Computed values

HISS gives a neutral Mg-on-La antisite in Mg2LaAg (F-43m) (64-atom cell) a density of states within about 0.4 eV of the Fermi level of 0.565 states/eV per atom.
rVV10 gives Hf4Te7S (P3m1) a density of states within about 0.4 eV of the Fermi level of 0.239 states/eV per atom and an energy of mixing from HfS2 and HfTe2 in the P-3m1 structure of 9.384 meV/atom.
LDA predicts that FeCoAl2 (#141) (remark: doubtful: the run may have ended in a false, metastable or unconverged electronic or spin state) has a density of states within about 0.4 eV of the Fermi level of 0.929 states/eV per atom and a largest spin moment on one atom of 0.000 μB.
HSE06 gives Al at the Si position (next to 1 Fe, 7 Hf and 1 Si) in Hf2FeSi2 (#12) (1 out of 12) a density of states within about 0.4 eV of the Fermi level of 0.297 states/eV per atom.
HSE06 gives Al at the Ni position (site 1 of 2) in Zr2Ni2P3 (#2) (1 out of 8) a density of states within about 0.4 eV of the Fermi level of 0.267 states/eV per atom.
PBEsol gives Ru at the Al position in NiAs-type aluminum monophosphide (#194) (1 out of 18) a density of states within about 0.4 eV of the Fermi level of 0.221 states/eV per atom.
HSE06 predicts that NbPt6Ga (#123) has a density of states within about 0.4 eV of the Fermi level of 0.235 states/eV per atom.
LDA gives SnSi3C (#8) a density of states within about 0.4 eV of the Fermi level of 0.154 states/eV per atom.
PBEsol predicts that Ag at the Pd position in MgPd2Au5 (#55) (1 out of 8) has a density of states within about 0.4 eV of the Fermi level of 0.276 states/eV per atom.
PBEsol gives Na (Im-3m) (remark: doubtful) a density of states within about 0.4 eV of the Fermi level of 0.528 states/eV per atom.
HSE06+D3(BJ) gives C at the S position in Zr2PS2 (#166) (1 out of 14) a density of states within about 0.4 eV of the Fermi level of 0.187 states/eV per atom.
r2SCAN gives Mg5Zn4Al4 (#2) a density of states within about 0.4 eV of the Fermi level of 0.370 states/eV per atom.
WC gives Mo at the W position in HfWRuC (#187) (1 out of 8) a density of states within about 0.4 eV of the Fermi level of 0.554 states/eV per atom.
r2SCAN gives PtPd3Ag2 (#11) a density of states within about 0.4 eV of the Fermi level of 0.907 states/eV per atom.
HSE06 predicts that NbWCo6 (#25) has a density of states within about 0.4 eV of the Fermi level of 0.455 states/eV per atom, a spin polarisation near the Fermi level of -16.09 % and a largest spin moment on one atom of 1.600 μB.
PBEsol gives a neutral vacancy on the Y sublattice (15-fold site) in Y3AlN (#63) (supercell of 30 atoms) a density of states within about 0.4 eV of the Fermi level of 0.707 states/eV per atom.
PBEsol predicts that Cu2InSe2S (Cc) has a density of states within about 0.4 eV of the Fermi level of 0.461 states/eV per atom, a shear modulus (Hill average) of 21.02 GPa, a Young's modulus (Hill average) of 57.54 GPa, a Poisson's ratio (Hill average) of 0.368, a longitudinal speed of sound in a polycrystal of 4.244 km/s and a transverse speed of sound in a polycrystal of 1.937 km/s.
MVS gives Co substituting for Ti in L12 TiAl3 (Pm-3m) (1 in 8) a density of states within about 0.4 eV of the Fermi level of 0.428 states/eV per atom.
LDA gives As substituting for O in IrO2 (P42/mnm) (1 in 16) a density of states within about 0.4 eV of the Fermi level of 0.465 states/eV per atom.
r2SCAN predicts that a neutral vacancy on the P sublattice in YbRu2P2 (#139) (supercell of 25 atoms) (remark: doubtful: the average over energy may be far from the value at the Fermi level itself, and can even change the other way) has a density of states within about 0.4 eV of the Fermi level of 2.335 states/eV per atom.
HSEsol gives Ti5Si3 (P63/mcm) a density of states within about 0.4 eV of the Fermi level of 0.404 states/eV per atom.
HSE06 gives Ga at the Al position in Ca2PdAl3 (#166) (1 out of 12) a density of states within about 0.4 eV of the Fermi level of 0.393 states/eV per atom.
PBEsol predicts that Sc at the Ti position in TiTa2W5 (#139) (1 out of 4) has a density of states within about 0.4 eV of the Fermi level of 0.853 states/eV per atom.
LDA predicts that Se substituting for N (site 1 of 3) in ScHf5N5 (P-1) (1 in 15) has a density of states within about 0.4 eV of the Fermi level of 0.340 states/eV per atom.
LDA predicts that BaMg6Ag3Au (#187) has a density of states within about 0.4 eV of the Fermi level of 0.524 states/eV per atom.
r2SCAN gives a neutral native C interstitial in Ti4V2C3N3 (#156) (supercell of 48 atoms) a density of states within about 0.4 eV of the Fermi level of 0.404 states/eV per atom.
GAM predicts that a neutral Co-on-Pd antisite (next to 10 Co and 2 Pd) in Co5Pd3 (I4/mmm) (32-atom cell) has a density of states within about 0.4 eV of the Fermi level of 1.155 states/eV per atom, a spin polarisation near the Fermi level of -77.85 %, a net spin moment of the cell of 43.5 μB and a largest spin moment on one atom of 1.988 μB.
HSE06 predicts that a neutral vacancy on the Rh sublattice (14-fold site) in YRh4Ga2Al (#166) (supercell of 32 atoms) has a density of states within about 0.4 eV of the Fermi level of 0.265 states/eV per atom.
HISS predicts that Ge at the As position in Sr5As3 (#193) (1 out of 12) has a density of states within about 0.4 eV of the Fermi level of 0.196 states/eV per atom.
HSE12s gives Lu at the Au position (next to 10 Au and 2 Sn) in zeta′-Au5Sn (1 out of 20) a density of states within about 0.4 eV of the Fermi level of 0.267 states/eV per atom.
r²SCAN+SOC gives Mg2RhGa (#194) a density of states within about 0.4 eV of the Fermi level of 0.497 states/eV per atom.
r²SCAN+rVV10 gives P at the As position in YZrAs (#129) (1 out of 8) a density of states within about 0.4 eV of the Fermi level of 0.722 states/eV per atom.